{"formula": "Nb1 Ti2 Zn3", "sg": "P4/mmm", "xc": "r2SCAN+SOC", "mean atomic volume [A^3/atom]": 15.4}
{"formula": "Ir1 Nb1 P1", "sg": "P-62m", "xc": "r2SCAN", "intrinsic resistivity at 300 K [micro-ohm cm]": 205.7}